Simulation summary

Formula	Symmetry	Case	Method	Optical absorption threshold at 10 per micron [eV]	Reflectivity R(λ = 589 nm) [%]	Index of refraction at 589 nm	Optical constant k at λ = 589 nm	Index of refraction at 193 nm	Optical constant k at λ = 193 nm
monoclinic Cl2OSe	P21/m	at 1 GPa	rev-vdW-DF2	2.962	20.49	2.654	0.000	1.629	0.413